Simulation summary

As substituting for Se (next to 3 Mo) in MoTaSe4 in P-6m2 (1 in 16) was studied in r2SCAN+rVV10 (remark: doubtful), where its electronic density of states near the Fermi level (within about 0.4 eV) equals 0.475 states/eV per atom.
Within DFT-PBE, Zr substituting for Sr in C14 Mg2Sr (8.33% Zr) is found to have an electronic density of states near the Fermi level (within about 0.4 eV) of 0.797 states/eV per atom.
Sn substituting for P in GaLi2PTe in P4/mmm (1 in 5) was studied in LAK (remark: doubtful), where its electronic density of states near the Fermi level (within about 0.4 eV) equals 0.212 states/eV per atom.
A neutral missing As atom in Al3InN3As in P3m1 (under +3% of biaxial strain in the (0001) plane (on the ordered crystal's own axes), 32-atom cell) was studied in DFT-PBE, where its electronic density of states near the Fermi level (within about 0.4 eV) equals 0.127 states/eV per atom.
A neutral O interstitial defect in Ta6CN2 in P312 (27-atom cell) was studied in DFT-r2SCAN, where its electronic density of states near the Fermi level (within about 0.4 eV) equals 0.327 states/eV per atom.
Within DFT-PBE, Zr substituting for Ta (3-fold site) in AlTa3C2 MAX phase (16.7% Zr) is found to have an electronic density of states near the Fermi level (within about 0.4 eV) of 0.305 states/eV per atom.
Neutral antisite Cu on the Ag sublattice in Al3CuAg in P3m1 (30-atom cell) was studied in DFT-r2SCAN, where its electronic density of states near the Fermi level (within about 0.4 eV) equals 0.262 states/eV per atom.
A neutral Al vacancy in MgAl2 in I4/mmm (27-atom cell) was studied in DFT-r2SCAN, where its electronic density of states near the Fermi level (within about 0.4 eV) equals 0.396 states/eV per atom.